First-principles data

- Li3WBr6 [#225]: GGA-PBEsol formation energy -0.83 eV/atom
- RbCdSb [#129]: GGA-PBEsol formation energy -0.38 eV/atom
- Th2InH4 [#140]: MACE-MPA-0 (machine-learned potential) formation energy -0.52 eV/atom
- ordered In0.5Al0.5N [#156]: PET-OMAD-S (machine-learned potential) formation energy -0.65 eV/atom
- Y2GaN3 [#139]: GGA-PBE formation energy -1.07 eV/atom
- TaSnSe4 [#164]: PBE+D3(BJ) formation energy -0.52 eV/atom
- As2SbTe2S [#164]: r²SCAN formation energy 0.21 eV/atom
- Al4Ga3P5As2 [#160]: GGA-PBEsol formation energy -0.47 eV/atom
- InGa3Al2P6 [Pm]: r²SCAN (remark: doubtful: it includes the strain energy of another functional's geometry) formation energy -0.56 eV/atom
- Ba2ZrTiO6 [#99]: AM05 formation energy -3.35 eV/atom
- SnSi5 [#156]: PET-OMat-S (machine-learned potential) formation energy 0.11 eV/atom
- Ti3NiSi8 [#221]: MACE-MPA-0 (machine-learned potential) formation energy -0.12 eV/atom
- ZnGeCS [#25]: PET-MAD-S 1.6 (machine-learned potential) formation energy 0.02 eV/atom
- wurtzite InSb [#186]: MS2 formation energy -0.08 eV/atom [expt.: InSb (zincblende, F-43m): formation enthalpy -30.5 kJ/mol, or -0.158 eV/atom (300 K)]
- PtSiCSn [#156]: rev-vdW-DF2 (remark: doubtful: it includes the strain energy of another functional's geometry) formation energy 0.15 eV/atom
- B4NPAs2 [#25]: PET-OMat-S (machine-learned potential) (remark: doubtful: it includes the strain energy of another functional's geometry) formation energy 0.29 eV/atom